Simulation summary

Zr₂CdN (Cmcm), at the lattice parameters of Zr₂ZnN
functional: DFT-HSE06
density of states N(E) averaged over approximately EF ± 0.2 eV: 0.336 states/eV per atom